Calculated properties

According to PBEsol ΔSCF on r2SCAN geometries, C on O's site next to Ga on Al's site in α-Al2O3 (space group R-3c) (charge +2, atom: Ga with 5 O at 1.92 to 2.12 Å and 1 C at 1.98 Å, part of the defect) (remark: such values missed their lab check, which had only other elements) has a Ga 2p XPS chemical shift vs. Ga on the Al site (q = 0) of 0.24 eV. At the ωB97M-V/SMD//B3LYP-D4 with 12 explicit outer waters level, [Ag(C3H3O4)(H2O)3] dissolved in water (tetrahedral, singlet, ligand bound by 1 carboxyl O, protonated at carboxyl O; ligand, in any protonation state: malonate) shows a net intrinsic atomic orbital charge of the outer-sphere water molecules of 0.01 e.